First-principles data

[harmonic transition-state theory on RPBE//rev-vdW-DF2] the reaction Co(tmeda)Cl2* → Co(CH3N(CH2)CH2CH2N(CH3)CH3)Cl2* + H* on Si-terminated CoSi2(111) precovered with 8.1 H per nm², 1.49 nm² cell, tmeda: tetramethylethylenediamine (remark: the layer has a lower arrangement that the search missed; the barrier may be far too high, as the path may not begin at the reactant's lowest pose; may be too fast, as any rise to the separated fragments isn't counted): log10 of the reactive sticking coefficient at 300 °C, neglecting site blocking by the layer = -22.6
[r2SCAN-D4//ωB97X-D3(BJ)] abstraction reaction SiCl(CH3)3 + GeH3 → Si(CH3)3 + GeH3Cl in the gas phase (remark: the same calculation in ωB97M-V missed its lab check on activation energies): enthalpy of the doublet transition state relative to the separated reactants at 298 K = 100.7 kJ mol⁻¹
[optB86b-vdW on r2SCAN geometries] Ni-Al compound Ni2Al3 (P-3m1, #164), Fe_{Al}, the lowest of the inequivalent sites, rich limits set by the pure elements or spontaneous vacancies, ignoring other compounds (remark: not checked against measurements): Fe impurity formation energy in the Ni-rich limit, referenced to bulk Fe = 0.80 eV, Fe impurity formation energy in the Al-rich limit, referenced to bulk Fe = 1.82 eV
[DFT (r2SCAN)] interstitially incorporated Sn in amorphous ZrB2, relaxed from the largest voids, mean over sites (remark: a learned potential made the glass): Q_B(Sn) at the TS of the lowest-E_a hop = -0.20 e, Bader atomic volume of Sn at the saddle point of the lowest-barrier jump = 21.7 Å³, Sn magmom at the transition state of the easiest hop = 0 μ_B, minimum Sn–neighbour separation at the saddle point of the most facile hop = 2.22 angstrom
[HSE06 ΔSCF on r2SCAN+rVV10 geometries] bare (001) surface of monoclinic HfO2, surface Hf atom (bonded to 5 O, and to Cl of the adsorbate; 0.9 Å below the adsorbate-free surface's top heavy atom) beside intact adsorbed TaCl5, coverage 0.95 per nm² (remark: its lab check passed, but had no case like this; the surface is metastable, as it has a lower form; its calibration, in a metal, may not carry over; at best metastable, as a reacted form is lower; less sure for a transition metal in a compound): Hf 4f7/2 BE (vs. E_vac of the adsorbate-free surface, one-point calibration to experiment) = 22.02 eV
[optB88-vdW//rev-vdW-DF2] the reaction CH3OH* → CH3* + OH* on Ir(211) precovered with 1.6 hfac per nm², 1.82 nm² cell, hfac: hexafluoroacetylacetonate (remark: the same calculation in rev-vdW-DF2 missed its lab check on clean surfaces' barriers; the clean surface's cell may differ in width): ΔE_a,app (covered − clean), with gas-phase reference states = -0.39 eV
[PBEsol ΔSCF on r2SCAN geometries] amorphous Al2O3 sandwiched between W(110) electrodes with 6.2 additional O atoms/nm², added O atom (bonded to 1 Al at 1.82 Å and 3 W at 2.02 to 2.36 Å; 1.3 Å outside the electrode's outer plane) at interstitial O (1.3 Å outside the electrode's outer plane) in a stack (remark: atoms' shifts narrowly missed their lab check; one small model of the interface; the stack has a lower, rebuilt form; the shift's zero is unsure by a few tenths of an eV): O 1s core-level shift (CLS) referenced to the average binding energy 3 to 5.5 Å from the metal in amorphous Al2O3 with the defect absent = -0.59 eV, initial-state component of the O 1s CLS vs. the mean line in defect-free a-Al2O3 at 3–5.5 Å from the metal = 0.95 eV, final-state (screening) contribution to the O 1s binding-energy shift with respect to the mean peak position 3–5.5 Å from the metal in amorphous Al2O3 without the defect = -1.54 eV
[r2SCAN+rVV10] a shorted capacitor of wurtzite Al0.67Sc0.33N (0001) between Pt(111) electrodes, 8 cation planes thick, ordered alloy with zigzag chains of the rarer cation, fcc Pt strained to fit the film, abrupt single-domain model, polarized from bottom to top, with one N moved from the film's outermost layer into the electrode at the bottom interface, one per 55 Å², neutral cell, planes counted from the interface that the polarization points away from (remark: not checked against measurements; an electrode reconstructed): defect-induced band-edge shift in cation plane 1 (referenced to E_F) = -0.36 eV, defect-induced band-edge shift in cation plane 2 (referenced to E_F) = -0.05 eV, defect-induced band-edge shift in cation plane 3 (referenced to E_F) = 0.02 eV, defect-induced band-edge shift in cation plane 4 (referenced to E_F) = 0.00 eV, defect-induced band-edge shift in cation plane 5 (referenced to E_F) = -0.01 eV, defect-induced band-edge shift in cation plane 6 (referenced to E_F) = -0.02 eV